First-principles data

rhombohedral MgSbSe3 (No. 148), two-dimensional (2D) nanosheet, 2-layer slab by HSE => IP 6.48 eV
α-calcium pentafluoroaluminate, Pb incorporated on the Al sublattice (Pb(Al)), 1-in-4 replacement by PBE+D3(BJ) => M_tot per cell 1 Bohr magnetons, maximum site-projected spin moment 0.574 Bohr magnetons
hexagonal Ge3Si3N8 (No. 174), C incorporated on the N sublattice (C(N)) (next to 3 Ge), 1-in-16 replacement by SevenNet-0 (machine-learned potential) => ΔE_sub 2.66 eV
zinc-blende GaAs (F-43m) by GGA-PBE => unit cell dimension a 5.750 Å, calculated density 5.053 g/cc, average nearest-neighbour interatomic distance 2.490 Å, average distance from Ga to its 4 nearest neighbors 2.490 Å; vs experimental value: a = 5.65 Å (300 K), density = 5.32 g/cm³ (zincblende, 300 K)
orthorhombic CuSn4(1 1 0) (No. 68), 5.6 Å thick layer by LDA (remark: doubtful) => mean density of states in a window of roughly ±0.2 eV centred on E_F 0.423 states/eV per atom
YZrCl2 (R3m), sheet, 2 layers by r2SCAN+D3(BJ) => cleavage energy E_cl 0.27 J/m2
δ-WN (P-6m2), (11-20) surface, 8.6 Å film by GGA-PBE => mean density of states in a window of roughly ±0.2 eV centred on E_F 0.542 states/eV per atom
B2 AgSc(1 1 0) (No. 221), 9.6 Å thick layer by WC => mean density of states in a window of roughly ±0.2 eV centred on E_F 1.036 states/eV per atom
monoclinic CdAl7 (No. 10), Zn incorporated on the Al sublattice (Zn(Al)) (site 4 of 5), 7.14% Zn-doped by GGA-PBEsol => mean density of states in a window of roughly ±0.4 eV centred on E_F 0.396 states/eV per atom
orthorhombic PbGeSSe(0 1 0) (No. 31), 11.5 Å thick layer by PET-OMat-S (machine-learned potential) => surface energy σ 0.03 J/m2
ZrTa6C7 (C2/m), P substituting for C (site 4 of 4), 1 in 21 by GGA-PBE => unit cell dimension a 5.554 Å, b-axis length 3.207 Å, c-axis length 18.44 Å, mean distance between the dopant and its 6 nearest neighbours 2.463 Å, atomic volume change ΔΩ/Ω_0 2.092 %
orthorhombic Hf2TeSO10 (No. 26) by GGA-PBE => formation energy from the elements -2.06 eV/atom
rhombohedral chromium tribromide, two-dimensional (2D) nanosheet, 2-layer slab by r²SCAN => IP 6.90 eV
Mg3Au (P-3c1), (0001) surface, 8.6 Å film by GGA-PBE => mean density of states in a window of roughly ±0.2 eV centred on E_F 0.287 states/eV per atom
Sr3As4 (Fdd2), (010) surface, 4.4 Å film by PBE+D3(BJ) => CBM depth below vacuum 2.30 eV
zincblende zinc selenide(1 1 0) (No. 216), 10.0 Å thick layer by r²SCAN => average nearest-neighbour interatomic distance 2.412 Å, separation of the film's two opposite outermost atomic planes 8.325 Å, minimum nearest-neighbour distance 2.380 Å
tetragonal Ga2S2Te (No. 109) by GGA-PBE => unit cell dimension a 7.228 Å, c-axis length 10.36 Å, calculated density 4.066 g/cc, average nearest-neighbour interatomic distance 2.377 Å, minimum nearest-neighbour distance 2.325 Å
rhombohedral TlVC2(11-20) (No. 160), 7.0 Å thick layer by GGA-PBE => surface energy σ -0.58 J/m2
AlAgCu2 (P2/m), Au substituting for Ag, 25% Au by LDA => mean density of states in a window of roughly ±0.4 eV centred on E_F 0.285 states/eV per atom
monoclinic tungsten diphosphide, neutral P vacancy (V(P)) (8-fold site), supercell size: 36 atoms by optB88-vdW => mean density of states in a window of roughly ±0.4 eV centred on E_F 0.394 states/eV per atom
cubic praseodymium(1 1 1) (No. 225), 5.2 Å thick layer by GGA-PBEsol => work function φ 3.43 eV; vs experimental value: Pr (hexagonal, P63/mmc): work function = 2.7 eV (photoelectric)
trigonal MgSn2Br6(10-10) (No. 162), 12.3 Å thick layer by MACE-MPA-0 (machine-learned potential) => surface energy σ 0.13 J/m2
tetragonal Li4BaN2(1 1 0) (No. 141), 4.1 Å thick layer by PET-OMat-S (machine-learned potential) => surface energy σ 1.00 J/m2
Nb2CP (P63/mmc), S substituting for P, 1 in 8 by GGA-PBEsol => mean density of states in a window of roughly ±0.4 eV centred on E_F 0.362 states/eV per atom
α-NiS (P63/mmc) by GGA-PBE => mean density of states in a window of roughly ±0.4 eV centred on E_F 0.768 states/eV per atom
Sr2PdZnSi6 (Cm) by PET-OMat-S (machine-learned potential) (remark: without LO-TO splitting) => ω_max(Γ) 335 1/cm
monoclinic Al6PAs5 (No. 6) by GGA-PBEsol => reciprocal of the direction-averaged inverse hole effective mass 0.249 m₀
1T-HfS2 (P-3m1), sheet, 2 layers by LDA => reciprocal of the direction-averaged inverse hole effective mass 0.248 m₀
trigonal Ga2AlPAs2 (No. 156), Sn incorporated on the As sublattice (Sn(As)) (next to 4 Ga), 1-in-8 replacement by AM05 (remark: doubtful: it includes the strain energy of another functional's geometry) => ΔE_sub 1.64 eV
tetragonal MnFeGe4(1 0 0) (No. 97), 5.8 Å thick layer by PET-OMat-S (machine-learned potential) => surface energy σ 1.07 J/m2
monoclinic HfZrS4 (No. 10), two-dimensional (2D) nanosheet, 3-layer slab by GGA-PBEsol => CBM depth below vacuum 5.44 eV
orthorhombic LiBiCl2Br2 (No. 65), two-dimensional (2D) nanosheet, 3-layer slab by PBE+D3(BJ) => CBM depth below vacuum 4.11 eV